Simulation summary

cubic CrS2 (Fd-3m, No. 227); r2SCAN; enthalpy of formation -0.71 eV/atom
cubic Nb6SnSb (Pm-3, No. 200); r2SCAN; electronic DOS at the Fermi energy 1.11 per eV per atom
InGaCr2O6 (R3); r2SCAN+U; main component Vzz of the EFG tensor at In 8.68 ×10²¹ V/m²; In quadrupolar asymmetry parameter ηQ 0.00; magnitude of the In quadrupole coupling constant 162 MHz; highest NQR transition frequency for In 27.0 MHz; main component Vzz of the EFG tensor at Ga 2.99 ×10²¹ V/m²; Ga quadrupolar asymmetry parameter ηQ 0.00
monoclinic CrFe2SnC (C2/m, No. 12); r2SCAN; partial DOS of Cr 3d states at EF per eV and Cr atom 0.65; partial DOS of Fe 3d states at EF per eV and Fe atom 0.54; partial DOS of Sn 5s states at EF per eV and Sn atom 0.017; partial DOS of Sn 5p states at EF per eV and Sn atom 0.17; partial DOS of C 2p states at EF per eV and C atom 0.078
cubic Fr2KAmCl6 (Fm-3m, No. 225); r2SCAN+rVV10; net magnetization 0.20 T
monoclinic AsS (C2/m, No. 12); r2SCAN+rVV10; enthalpy of formation -0.10 eV/atom; vs measured: AsS (realgar (α), P21/c): formation enthalpy -36.4 kJ/mol (298 K)
triclinic C7H7N5O2S (P-1, No. 2); r2SCAN+rVV10; mn* at 14° to the bc-plane normal 4.6 m0; electron m* at 16° relative to [011] 6.3 m0; electron m* at 14° relative to [1−11] 24 m0
orthorhombic Ba2SnSb2 (Immm, No. 71); r2SCAN+rVV10; shortest Sb–Sb distance 2.97 Å; dNN(Sn–Sb) 3.22 Å; dNN(Ba–Sb) 3.59 Å
rhombohedral K3Na3CoBr8 (R-3m, No. 166); r2SCAN+U+rVV10 shifted to the HSE06 gap; photon energy at which the direct absorption coefficient reaches 1 μm⁻¹ 4.39 eV; calculated onset energy in excess of the band gap Eg 0.35 eV; photon energy at which the direct absorption coefficient reaches 10 μm⁻¹ 4.88 eV; absorption coefficient at 589 nm from direct transitions 0.00 per μm; ideal solar cell efficiency for a 0.5 μm thick absorber with direct absorption only 0.0 %
La2YNpO8 (P2/m); r2SCAN shifted to the HSE06 gap; refractive index n (λ → ∞) 2.38; ε∞ 5.64; refractive index n (λ = 589 nm) 2.64; zero-frequency electronic birefringence Δn(0) 0.168; Δn at 589 nm 0.181; photon energy at which the direct absorption coefficient reaches 1 μm⁻¹ 2.28 eV
orthorhombic ScZn4Ga2 (Cmmm, No. 65); r2SCAN; calculated Eg 0.00 eV
rhombohedral Li4HoTm3S8 (R-3m, No. 166); r2SCAN; in-plane (ab) hole effective mass 2.1 m0; hole effective mass along the c axis 0.46 m0